First-principles data

Compound  Case  Theory  Remark  Result
Si(111) with a full layer of H, one on each top Si atom  etch step (*Si)3SiF + H2O(g) → (*Si)2SiF(OH) + *SiH (H2O breaking the Si-Si back bond), lateral cell area of 1.15 nm²  rev-vdW-DF2//r2SCAN+rVV10  not checked against measurements  adsorption energy before reaction (negative if bound) -0.19 eV; reaction energy (from the separated reactants to the product) -0.16 eV
amorphous SiO2 with 4.1 OH per nm²  reaction O-H* + SiMe2(NMe2)2 → O-SiMe(NMe2)2* + CH4 (first ligand exchange), 1.45 nm² cell  HSE06-D3(BJ)//r2SCAN+rVV10  not checked against measurements; one patch of a glass that a learned potential made  adsorption energy before reaction (negative if bound) -1.24 eV; reaction energy (from the separated reactants to the separated products) -2.18 eV
Si0.5Ge0.5(100), with OH on each dimer's Si and H on its Ge, on alternate sides of the row  reaction O-H* + HfCl4 → O-HfCl3* + HCl (first ligand exchange), 1.22 nm² slab cell  RPBE//r2SCAN+rVV10  not checked against measurements; one random arrangement of the alloy  adsorption energy before reaction (negative if bound) 0.05 eV; reaction energy (from the separated reactants to the separated products) 0.06 eV; reaction energy (from the separated reactants to the adsorbed products, before desorption) 0.09 eV; desorption energy of the gaseous product -0.03 eV